Computed values

ωB97X-D3(BJ) run on gaseous iPr⁺, singlet, cation of: isopropyl radical finished: minimum bond length d_min(C–H) = 1.089 Å, largest bond distance r(C–H) = 1.117 Å, internuclear distance of the C–C bond = 1.437 Å
ωB97X-D3(BJ) run on gaseous CH2FCH=CH2⁺, doublet, cation of: 3-fluoropropene finished: minimum bond length d_min(C–H) = 1.086 Å, largest bond distance r(C–H) = 1.109 Å, shortest C–C bond distance = 1.410 Å, length of the longest carbon–carbon bond = 1.455 Å, r(C–F) = 1.354 Å